{"formula": "amorphous Al2O3 on an amorphous InGa3Zn2O8 substrate", "case": "O atom (bonded to 4 Al at 1.94 to 2.17 Å; 2.7 Å from the defect's centre; 2.0 Å into the amorphous Al2O3 from the interface) at an O vacancy (charge +2; 1.9 Å into the amorphous Al2O3 from the interface) in a stack", "xc": "r2SCAN ΔSCF on HSE06 geometries", "remark": "atoms' shifts narrowly missed their lab check; one small model of the interface", "O 1s core-level shift relative to the same atom in the defect-free structure [eV]": 1.15}
{"formula": "amorphous indium gallium oxide with an atomic In:Ga ratio of 2:1", "case": "O atom (neighbours Ga at 1.90 Å (which has 4 O), In at 2.06 Å (4 O), In at 2.16 Å (5 O); 2.0 Å from the defect) at an O vacancy holding one H (charge -1; as H on metal; the missing O was bonded to 3 In and 1 Ga; nearest metals In at 1.9 Å, Ga at 2.1 Å, In at 2.1 Å, In at 2.6 Å and In at 3.3 Å)", "xc": "HSE06 ΔSCF on r2SCAN geometries", "remark": "not checked against measurements; a learned potential made the glass; the structure isn't a minimum in HSE06; it may ionize in a larger cell; metals trap two of the electrons, and in HSE06 such forms are almost never as stable as charge +1; without the cell's charged background, about 0.2 eV higher per unit of positive charge", "O 1s core-level binding energy shift relative to the O average in the defect-free film [eV]": 0.13}
{"formula": "monoclinic ZrO2", "sg": "P21/c, monoclinic", "case": "Hf_Zr-Ge_Zr complex, charge 0, atom: O with 1 Ge at 1.86 Å, 1 Zr at 2.08 Å and 1 Hf at 2.17 Å, 1.9 Å from the defect", "xc": "PBEsol ΔSCF on r2SCAN geometries", "remark": "such values missed their lab check", "ΔEB(O 1s) relative to the same site in the perfect lattice [eV]": 0.30, "O 1s core-level binding energy shift relative to the average over O sites in the perfect crystal [eV]": 0.07}
{"formula": "amorphous In-Zn oxide (In:Zn = 2:1)", "case": "O atom (neighbours In at 2.10 Å (which has 5 O), In at 2.14 Å (5 O), In at 2.19 Å (5 O), In at 2.21 Å (6 O); 3.18 Å from the defect) at an O vacancy holding one H (charge +1; as H on metal; the missing O was bonded to 2 In and 2 Zn; nearest metals Zn at 1.8 Å, Zn at 2.0 Å, In at 2.1 Å, In at 3.0 Å and In at 3.7 Å)", "xc": "r2SCAN ΔSCF", "remark": "not checked against measurements; a learned potential made the glass; includes a lasting rearrangement of the glass; without the cell's charged background, about 0.2 eV higher per unit of positive charge", "O 1s core-level binding energy shift relative to the O average in the defect-free film [eV]": 0.71}
{"formula": "In-Ga-Zn oxide (amorphous, 2:3:1 metal atomic ratio)", "case": "O atom (neighbours Zn at 1.92 Å (which has 4 O), Ga at 1.95 Å (4 O), In at 2.19 Å (5 O), In at 2.46 Å (6 O); 2.85 Å from the defect) at an O vacancy (charge 0; the missing O was bonded to 1 In and 2 Ga; nearest metals Ga at 1.6 Å, In at 1.7 Å, Ga at 2.2 Å, Zn at 2.9 Å and In at 3.1 Å)", "xc": "LAK ΔSCF on r2SCAN geometries", "remark": "not checked against measurements; a learned potential made the glass", "O 1s core-level binding energy shift relative to the O average in the defect-free film [eV]": 0.48}
{"formula": "amorphous InGaZnO4 with 6.9 OH per nm²", "case": "O atom (in C8H19N2OW; bonded to H and W; accepting an H bond from O) of the adsorbed product of the step O-W(NtBu)2(NMe2)* + H2O → O-W(NtBu)2(OH)* + HNMe2 (earlier: W(NtBu)2(NMe2)2 binds at O-H and loses NMe2 as HNMe2), coverage 0.86 per nm²", "xc": "PBEsol ΔSCF on r2SCAN+rVV10 geometries", "remark": "not checked against measurements; one small patch, and a learned potential made the glass; the surface is metastable, as it has a lower form; the product may have lower forms", "O 1s binding energy shift relative to O bonded to 2 H in gas-phase H2O [eV]": -3.35}
{"formula": "In-Ga-Zn oxide (amorphous, 1:4:1 metal atomic ratio)", "case": "O atom (of a hydroxyl; neighbours Ga at 1.91 Å (which has 4 O), Ga at 1.98 Å (4 O); H at 0.988 Å; 0.99 Å from the defect) at interstitial H (charge -1; as a hydroxyl; nearest metals Ga at 2.5 Å, Ga at 2.5 Å, Ga at 2.7 Å, Ga at 2.9 Å and Zn at 2.9 Å)", "xc": "r2SCAN ΔSCF", "remark": "a learned potential made the glass; metals trap two of the electrons, and in HSE06 such forms are almost never as stable as charge +1; includes a lasting rearrangement of the glass; without the cell's charged background, about 0.2 eV higher per unit of positive charge", "O 1s core-level binding energy shift relative to the O average in the defect-free film [eV]": 1.12}
{"formula": "HfO2 on (001) silicon", "case": "O atom (bonded to 3 Hf at 2.08 to 2.12 Å; 3.1 Å from the defect's centre; 2.4 Å into the amorphous HfO2 from the interface) at a Si dangling bond (backed by three Si) with added F (charge 0; 0.1 Å into the amorphous HfO2 from the interface) in a stack", "xc": "PBEsol ΔSCF on HSE06 geometries", "remark": "atoms' shifts narrowly missed their lab check; one small model of the interface", "O 1s CLS vs. mean BE inside defect-free a-HfO2 [eV]": -0.13, "initial-state component of the O 1s binding-energy shift, referenced to the average peak position inside the pristine a-HfO2 [eV]": -0.05, "final-state contribution to the O 1s core-level shift relative to the mean line inside defect-free amorphous HfO2 [eV]": -0.08}
{"formula": "amorphous HfO2 on amorphous InGaZn4O7", "case": "O atom (bonded to 3 Hf at 1.96 to 2.17 Å; 3.1 Å from the defect's centre; 5.8 Å into the amorphous HfO2 from the other interface) at an O vacancy (charge +2; 3.7 Å into the amorphous HfO2 from the interface) in a stack", "xc": "r2SCAN ΔSCF on HSE06 geometries", "remark": "atoms' shifts narrowly missed their lab check; one small model of the interface; includes a wider rearrangement of the stack; atoms move off their sites; the defect has rebonded away from its first site", "O 1s core-level shift relative to the same atom in the defect-free structure [eV]": 0.55}
{"formula": "β-Ga2O3", "sg": "C2/m, monoclinic", "case": "Ga_i-Mg_Ga complex, charge 0, on the Ga site with 6 O at 1.94 to 2.08 Å, atom: O with 3 Ga at 1.91 to 1.93 Å and 1 Mg at 2.23 Å, 2.2 Å from the defect", "xc": "r2SCAN ΔSCF", "remark": "such values missed their lab check", "ΔEB(O 1s) relative to the same site in the perfect lattice [eV]": -0.85, "O 1s core-level binding energy shift relative to the average over O sites in the perfect crystal [eV]": -0.74, "O 1s initial-state CLS vs. the equivalent site in defect-free bulk [eV]": -0.73, "core-hole screening component of the oxygen 1s XPS chemical shift vs. the same crystallographic site in the defect-free crystal [eV]": -0.12}
{"formula": "amorphous indium zinc oxide with an atomic In:Zn ratio of 1:5", "case": "O atom (of a hydroxyl; neighbours Zn at 1.98 Å (which has 3 O), Zn at 2.01 Å (5 O), Zn at 2.08 Å (4 O); H at 0.996 Å; 1.0 Å from the defect) at interstitial H (charge -1; as a hydroxyl; nearest metals Zn at 2.4 Å, Zn at 2.4 Å, Zn at 2.4 Å, Zn at 2.6 Å and Zn at 2.7 Å)", "xc": "r2SCAN ΔSCF", "remark": "a learned potential made the glass; metals trap two of the electrons, and in HSE06 such forms are almost never as stable as charge +1; includes a lasting rearrangement of the glass; without the cell's charged background, about 0.2 eV higher per unit of positive charge", "O 1s core-level binding energy shift relative to the O average in the defect-free film [eV]": 1.41}
{"formula": "In-Ga-Zn oxide (amorphous, 2:1:3 metal atomic ratio)", "case": "O atom (neighbours Ga at 1.83 Å (which has 4 O), Zn at 1.91 Å (4 O), In at 2.08 Å (5 O)), no defects, quench #3", "xc": "LAK ΔSCF on r2SCAN geometries", "remark": "not checked against measurements; a learned potential made the glass", "O 1s core-level binding energy shift relative to the O average in the defect-free film [eV]": 0.00}